First-principles data

When rhombohedral AlF₃ (01-12)/hexagonal AlN (10-10) is calculated with r2SCAN+rVV10, the work of interfacial separation is 1.38 J m-2, the shortest nearest-neighbor distance across the interface is 1.75 Å and the dipole-induced potential shift at the interface is 2.26 eV. We ran r2SCAN+rVV10 on cubic LiCl (100)/triclinic In₄Sn₃O₁₂ (001) and found that its work of interfacial separation is 0.656 J m-2, its shortest nearest-neighbor distance across the interface is 1.84 Å and its dipole-induced potential shift at the interface is -0.629 eV. When cubic FeNi₃ (111)/rhombohedral ZnTiO₃ (0001) is calculated with r2SCAN+rVV10 (remark: this method failed a lab check: work of separation), the work of interfacial separation is 1.30 J m-2. We ran r2SCAN+rVV10 on cubic Nb₃Ge (110)/face-centered cubic Au (111), fit 2 and found that its work of interfacial separation is 3.86 J m-2, its shortest nearest-neighbor distance across the interface is 2.74 Å and its contact potential difference Φ(film) − Φ(substrate) is -1.58 eV. We ran r2SCAN+rVV10 on the Au (001)–HfO₂ (001) (baddeleyite type) interface (remark: this method failed a lab check: a work of adhesion's change between two substrates) and found that its work of separation (WoS) is 0.820 J m-2, its work of adhesion Wad (at most 2γ_metal) is 0.816 J m-2 and its contact angle θ is 114 °. When hexagonal InN (10-10)/cubic AgCl (100) is calculated with r2SCAN+rVV10, the work of interfacial separation is 1.07 J m-2, the shortest nearest-neighbor distance across the interface is 2.21 Å and the dipole-induced potential shift at the interface is -0.0280 eV. When P42/n Hf3Ge(110) on F-43m SiGe(110) is calculated with r2SCAN+rVV10 (remark: this method failed a lab check: work of separation), the work of interfacial separation is 3.60 J m-2. We ran r2SCAN+rVV10 on tetragonal YSi₂ (001)/monoclinic Al₂O₃ (100) (remark: this method failed a lab check: work of separation) and found that its work of interfacial separation is 0.356 J m-2. When tetragonal TiAl₃ (112)/cubic CoSi₂ (110) is calculated with r2SCAN+rVV10, the work of interfacial separation is 3.29 J m-2, the shortest nearest-neighbor distance across the interface is 2.29 Å and the contact potential difference Φ(film) − Φ(substrate) is -0.775 eV. When hcp Er (0001)/hexagonal Ho (0001) is calculated with r2SCAN+rVV10, the work of interfacial separation is 2.68 J m-2, the shortest nearest-neighbor distance across the interface is 3.46 Å and the contact potential difference Φ(film) − Φ(substrate) is -0.00393 eV. When face-centered cubic Al (111)/hexagonal perovskite Ba₅Ta₄O₁₅ (0001), fit 2 is calculated with r2SCAN+rVV10 (remark: this method failed a lab check: work of separation), the work of interfacial separation is 0.536 J m-2. When the W (110)–ZrO₂ (−111) (baddeleyite type) interface is calculated with r2SCAN+rVV10 (remark: this method failed a lab check: a work of adhesion's change between two substrates), the work of separation (WoS) is 1.82 J m-2, the work of adhesion Wad (at most 2γ_metal) is 1.82 J m-2 and the contact angle θ is 122 °. We ran r2SCAN+rVV10 on Pnma Pd3B(001) on P63/mmc WB2(0001) and found that its work of interfacial separation is 4.28 J m-2, its shortest nearest-neighbor distance across the interface is 2.16 Å and its contact potential difference Φ(film) − Φ(substrate) is 0.109 eV. We ran r2SCAN+rVV10 on Fm-3m Ni(111) on R-3m Ca2PI(0001) (remark: this method failed a lab check: work of separation) and found that its work of interfacial separation is 0.472 J m-2. When rhombohedral TlErS₂ (0001)/tetragonal CuInS₂ (101) is calculated with r2SCAN+rVV10, the work of interfacial separation is 0.387 J m-2, the shortest nearest-neighbor distance across the interface is 2.72 Å and the dipole-induced potential shift at the interface is -0.478 eV. When hexagonal NiAs (10-10)/ζ-Fe2N-type W₂C (010) is calculated with r2SCAN+rVV10, the work of interfacial separation is 2.91 J m-2 and the shortest nearest-neighbor distance across the interface is 1.94 Å.